crystal & theory & computed fundamental gap from G0W0 without electron–hole interaction [eV] \\
\hline
double perovskite Ba2InSbO6 & G0W0@r2SCAN, before the exciton & 3.09 \\